DFT results

orthorhombic Na5AsS4F2 (Amm2, No. 38) was studied in r²SCAN, where its theoretical smallest direct band-gap energy E_g,dir equals 2.22 eV. rhombohedral VReO6 (R3, No. 146) was studied in r²SCAN, of the electrons alone, at long wavelengths, where its optical refractive index equals 2.443 and its birefringence equals 0.275.